| crystal | symmetry | method | remark | result |
|---|---|---|---|---|
| Ti₂ZrLuP₂ | I4mm | MACE-MPA-0 (machine-learned potential) | - | cell volume per atom 17 A^3/atom |
| Zn₂ScSbS₅O | P1 | LDA | doubtful: it includes the strain energy of another functional's geometry | formation enthalpy -1.0 eV/atom |
| SrBaSeSO₈ | P3m1 | PBE0 | - | theoretical bandgap energy 7.0 eV |
| W₃Ti₂C₅ | Amm2 | r²SCAN+D3(BJ) | - | near-Fermi-level density of states (DOS, window half-width ≈ 0.2 eV) 0.641 states/eV per atom |